DFT results

compound	space group	case	functional	remark	result	expt.
Pb2ZnSnTe4	P2/m	on the lattice of Pb2CdSnTe4	DFT-HSE06	-	calculated band gap 0.00 eV	-
C18H8O4	P21/c	-	revTPSS	-	hole mass (harmonic mean over directions) 7.796 m_e	-
CrAlF$_{6}$	R$\bar{3}$, rhombohedral	-	DFT-HSE06	-	net moment 0.38 μB per atom	-
Na$_{2}$MnF$_{6}$	P$\bar{3}$1m, trigonal	spins alternating (10-10) planes	r2SCAN+rVV10	-	volume 12.0 Å³ per atom	-
BaCuO$_{2}$	P4/nmm, tetragonal	-	DFT-r2SCAN	-	density 6.550 g/cm³; mean distance to the nearest neighbour 2.195 Å; lattice constant a 3.890 Å; mean distance from the Cu site to its 5 nearest neighbours 2.049 Å	-
Ru$_{3}$CuGa$_{4}$	R$\bar{3}$m, rhombohedral	-	MACE-MPA-0 (machine-learned potential)	-	volume 13.8 Å³ per atom	-
BaCaCu$_{4}$O$_{6}$	P2$_{1}$/m, monoclinic	on the lattice of CaPbCu4O6	DFT-PBEsol	doubtful: the k-mesh, or the interpolation on it, may be too coarse	bulk modulus 69 GPa	-
PbMg5Se4Te2	P3m1	-	DFT-HSE06	-	calculated smallest direct gap 2.224 eV	-
C$_{4}$H$_{20}$B$_{4}$Cl$_{2}$N$_{2}$O$_{6}$	P$\bar{1}$, triclinic	at 0.5 GPa	HSE06+D3	-	calculated band gap 5.40 eV	-
Ti$_{6}$CoS$_{2}$	P$\bar{6}$2m, hexagonal	+3.6% shear strain between [0001] and [1-100]	DFT-r2SCAN	-	density of states within about 0.2 eV of the Fermi level 0.607 states/eV per atom; energy relative to the unstrained cell 5.786 meV/atom; shear stress 3.570 GPa	-
Au$_{12}$Bi$_{3}$Sb	Fmm2, orthorhombic	on the lattice of Au12Sn3Sb	DFT-r2SCAN	-	calculated band gap 0.00 eV	-
CdRuNi$_{2}$C	P4/mmm, tetragonal	-	DFT-PBEsol	-	density of states within about 0.2 eV of the Fermi level 0.418 states/eV per atom	-
MgPbZn$_{2}$Se$_{2}$S$_{2}$	Cm, monoclinic	on the lattice of MgHgZn2Se2S2	DFT-HSE06	-	calculated smallest direct gap 2.071 eV	-
La3AuN3	P4/mmm	-	PET-OMAD-S (machine-learned potential)	-	volume 18.4 Å³ per atom	-
Sn$_{5}$Te$_{6}$	R$\bar{3}$m, rhombohedral	-	SCAN	doubtful: it includes the strain energy of another functional's geometry	energy of formation -0.20 eV per atom	-
HfTiAg$_{3}$	P4mm, tetragonal	-	SCAN+rVV10	doubtful: it includes the strain energy of another functional's geometry	energy of formation -0.06 eV per atom	-
Mg$_{2}$Hg$_{2}$S$_{3}$Se	Cmm2, orthorhombic	on the lattice of Mg2Cd2S3Se	DFT-PBEsol	-	elastic Debye temperature 196.2 K	-
VRu$_{8}$	I4/mmm, tetragonal	-	HISS	-	calculated band gap 0.00 eV	-
MgZrF$_{6}$	P4/mmm, tetragonal	+2.4% biaxial strain in the (001) plane, other dimensions held	DFT (LDA)	-	energy relative to the unstrained cell 15.27 meV/atom; mean in-plane stress, positive in tension 5.952 GPa	-
YPd$_{2}$Pb$_{2}$	I4/mmm, tetragonal	-	AM05	doubtful: it includes the strain energy of another functional's geometry	energy of formation -0.25 eV per atom	-
InAlPAs	P3m1, trigonal	-1.5% uniaxial strain along [1-100]	GFN1-xTB (tight binding)	-	volume 23.4 Å³ per atom	-
Y5NbZn6	Immm	-	PET-MAD-S 1.6 (machine-learned potential)	without LO-TO splitting	top optical phonon 188 cm⁻¹	-
Ag$_{2}$CoSnS$_{4}$	I$\bar{4}$, tetragonal	-	PET-OMat-S (machine-learned potential)	-	volume 22.9 Å³ per atom	-
Cs$_{2}$KRhCl$_{6}$	Fm$\bar{3}$m, cubic	-	PET-OMat-S (machine-learned potential)	-	energy of formation -1.65 eV per atom	-
low cristobalite (SiO$_{2}$)	-	-	GLLB-SC	-	mean electron mass 0.58 electron masses	SiO2 (amorphous): electron mass = 0.5 m_e (film, tunnelling effective mass, thermally grown thin oxide, Fowler-Nordheim tunnelling)
Ca$_{3}$YPt$_{4}$	I4/mmm, tetragonal	+1.5% uniaxial strain along [001]	AM05	-	calculated band gap 0.00 eV	-
CaZn	Cmcm, orthorhombic	-	DFT-r2SCAN	-	volume 26.2 Å³ per atom	-
MnPbF$_{6}$	P$\bar{1}$, triclinic	on the lattice of MnSnF6	DFT-HSE06	-	net moment 0.00 μB per atom	-
Cd4N2Se	Cmcm	on the lattice of Ca4N2Se	DFT-PBEsol	-	density of states within about 0.4 eV of the Fermi level 0.156 states/eV per atom	-
VSTe	I212121	-	AM05	-	net moment 0.33 μB per atom	-
CdSnS	P3m1, trigonal	-	DFT (LDA)	-	density of states within about 0.2 eV of the Fermi level 0.331 states/eV per atom; mean Fermi velocity 7.983 10⁵ m/s	-
Li$_{3}$Ba$_{2}$SrAsSb$_{2}$	Amm2, orthorhombic	-	PET-OMat-S (machine-learned potential)	-	lowest optical phonon at the zone centre (negative if imaginary) 16.91 cm⁻¹	-